Computed values

DFT-r2SCAN run on Al2 Mn1 (#63), Pb_{Al} (next to 6 Al and 6 Mn), 1 of 24 replaced (remark: not the ground state) finished: near-Fermi-level density of states (DOS, window half-width ≈ 0.4 eV) = 0.453 states/eV per atom, spin polarization ratio near the Fermi energy = -24.89 %, total spin moment ms of the cell = 29.35 Bohr magnetons, largest on-site spin moment = 2.923 Bohr magnetons
DFT-r2SCAN run on As1 Br1 Hg3 S4 (#186), Tl_{Hg}, 1 of 12 replaced finished: ΔE_sub = 0.37 eV